BaCs₂F₈Np (I4̄m2) was studied in r2SCAN, where its energy above hull equals 27 meV/atom, its cohesive energy equals 4.97 eV/atom, its density equals 5.40 g/cm³ and its formation energy with spin-orbit coupling equals -3.735 eV/atom. Ag₁₄CuPd (Amm2) was studied in r2SCAN, where its electrons per atom (filled shells, Pd 4d) equals 9.6, its band centre from the Fermi level (filled shells, Pd 4d) equals -2.21 eV, its electrons per atom (filled shells, Cu 3d) equals 9.8, its band centre from the Fermi level (filled shells, Cu 3d) equals -2.21 eV, its electrons per atom (filled shells, Ag 4d) equals 9.9 and its band centre from the Fermi level (filled shells, Ag 4d) equals -4.73 eV.